First-principles data

Q: What does r2SCAN give for ZnSe (F-43m) with a substitutional lithium concentration of 1.4×10²¹ cm⁻³ (6.25% of the zinc sublattice) (periodic dopant array, charge state q = 0, cell fixed to the undoped r2SCAN lattice, local symmetry -43m) (remark: not checked against measurements)?
A: The interatomic distance from Li averaged over its first nearest neighbors (1NN) is 2.479 angstrom, the Li offset from the regular lattice position is 0.00 angstrom and the average first-nearest-neighbor (1NN) distance at the host site prior to substitution is 2.454 angstrom.